Calculated properties

We ran transition-state theory on PBEsol on a lone Ta ad-atom on Hf(0001) (remark: the same calculation in r2SCAN+rVV10 missed its lab check on barriers) and found that its per-path rate constant for hopping in the lowest-barrier direction at 25 °C is 3.3e+10 s⁻¹. We ran transition-state theory on RPBE with r2SCAN+rVV10's prefactor on a lone Pb ad-atom on Al(111) (remark: the same calculation in r2SCAN+rVV10 missed its lab check on barriers; only a scale, as the barrier is under 3 kT) and found that its per-path rate constant for hopping in the lowest-barrier direction at 25 °C is 2.4e+11 s⁻¹, its per-path rate constant for hopping in the lowest-barrier direction at 100 °C is 3.2e+11 s⁻¹, its per-path rate constant for hopping in the lowest-barrier direction at 250 °C is 4.3e+11 s⁻¹ and its per-path rate constant for hopping in the lowest-barrier direction at 400 °C is 5.1e+11 s⁻¹. When a single Ge adatom on uncoated MgO(100) is calculated with transition-state theory on PBEsol with r2SCAN+rVV10's prefactor (remark: the same calculation in r2SCAN+rVV10 missed its lab check on barriers; assumes that the spin changes freely along the path), the per-path rate constant for hopping in the lowest-barrier direction at 25 °C is 170 s⁻¹, the per-path rate constant for hopping in the lowest-barrier direction at 100 °C is 16000 s⁻¹, the per-path rate constant for hopping in the lowest-barrier direction at 250 °C is 2.7e+06 s⁻¹ and the per-path rate constant for hopping in the lowest-barrier direction at 400 °C is 4.7e+07 s⁻¹. We ran transition-state theory on RPBE with r2SCAN+rVV10's prefactor on a single Cr adatom on Ru(0001), with a full layer of H in fcc hollows (remark: the same calculation in r2SCAN+rVV10 missed its lab check on barriers) and found that its per-path rate constant for hopping in the lowest-barrier direction at 25 °C is 2.6e+08 s⁻¹, its per-path rate constant for hopping in the lowest-barrier direction at 100 °C is 1.7e+09 s⁻¹, its per-path rate constant for hopping in the lowest-barrier direction at 250 °C is 1.4e+10 s⁻¹ and its per-path rate constant for hopping in the lowest-barrier direction at 400 °C is 4.7e+10 s⁻¹.